With HSE06, we obtain for Al on Ti's site next to N on O's site in anatase TiO2 (I41/amd) (charge +1, spin 1/2, about Cs symmetry, nucleus: Ti with 6 O at 1.82 to 2.16 Å, 3.13 Å from the atom with the most spin) a ⁴⁷Ti isotropic hyperfine coupling constant of 1.14 MHz, a dipolar hyperfine constant T for ⁴⁷Ti (A∥ = a_iso + 2T) of 0.11 MHz, a ⁴⁷Ti quadrupolar coupling constant of 29.2 MHz, an electric field gradient asymmetry parameter of 0.30, an atomic spin population (Voronoi partitioning) of 0.001 electrons and an atomic p spin population ρ_p (PAW sphere) of -0.001 electrons.
Calculations on the Si-Ti pair (Si_Al–Ti_Al) in wurtzite aluminum nitride (P6_3mc) (charge -1, spin 3/2, about C1 symmetry, nucleus: Ti with 4 N at 2.07 to 2.24 Å, part of the defect and with the most spin) with r2SCAN on HSE06 geometries (remark: transition-metal guests' couplings missed their lab check; much of the isotropic part may be the PAW potential's error; the orbital term is left out, and may be large; in a test radical the isotropic part was over 25% off the all-electron value) yield a ⁴⁷Ti isotropic hyperfine coupling constant of -4.32 MHz.
With PBEsol on HSE06 geometries, we obtain for the Al-H pair (Al_Ti–H_i) in tetragonal STO (I4/mcm) (charge +1, spin 1/2, about C1 symmetry, nucleus: Ti with 6 O at 1.84 to 2.17 Å, 2.17 Å from the atom with the most spin) (remark: some of the distortion may be the host's own) a ⁴⁷Ti isotropic hyperfine coupling constant of 0.76 MHz, a dipolar hyperfine constant T for ⁴⁷Ti (A∥ = a_iso + 2T) of -0.23 MHz, a ⁴⁷Ti quadrupolar coupling constant of 14.3 MHz and an atomic spin population (Voronoi partitioning) of -0.008 electrons.